[SG4] BaCu2Si in P63/mmc, (11-20) surface, 10.3 Å film (remark: doubtful): density of states N(E) averaged over approximately EF ± 0.2 eV = 0.365 states/eV per atom
[DFT-r2SCAN] (1 0 0) intermetallic MgPt₅Pd₂ surface in #139, 7.8-Å-thick slab: density of states N(E) averaged over approximately EF ± 0.2 eV = 1.075 states/eV per atom
[HSEsol] (101̄0) intermetallic MgYAl₄ surface in #164, 4.8-Å-thick slab (remark: doubtful): density of states N(E) averaged over approximately EF ± 0.2 eV = 0.424 states/eV per atom
[DFT-PBEsol] BaZnSn2 in Cmcm, (001) surface, 7.1 Å film (remark: doubtful): density of states N(E) averaged over approximately EF ± 0.2 eV = 0.544 states/eV per atom